Computed values

rev-vdW-DF2 run on Al(dmap) adsorbed on Al/Ni-terminated NiAl(110), dmap: 1-dimethylamino-2-propoxide finished: shortest adsorbate-to-substrate Al–Ni bond distance = 2.38 Å, shortest Al(adsorbate)–Al(surface) bond length = 2.86 Å, max. C-C bond length (adsorbate) = 1.53 Å, intra-adsorbate Al–O bond length = 1.75 Å, intra-adsorbate C–O bond length = 1.41 Å, intra-adsorbate Al–N bond length = 2.12 Å
rev-vdW-DF2 run on AlH2(N(CH3)3) adsorbed on Ni(111) finished: shortest adsorbate-to-substrate Al–Ni bond distance = 2.25 Å, shortest adsorbate-to-substrate H–Ni bond distance = 1.58 Å, intra-adsorbate Al–N bond length = 2.00 Å, intra-adsorbate C–N bond length = 1.49 Å, intra-adsorbate Al–H bond length = 1.82 Å
rev-vdW-DF2 run on AlEt3 adsorbed on bare NiSi(010), in the setting Pnma, whose b is the shortest axis, coverage 0.89 per nm², intact (remark: may include a relaxation of the slab itself; the thin slab distorts; the surface is metastable, as it has a lower form; at best metastable, as a reacted form is lower in r2SCAN+rVV10) finished: shortest Al(adsorbate)-Ni(surface) bond length = 2.46 Å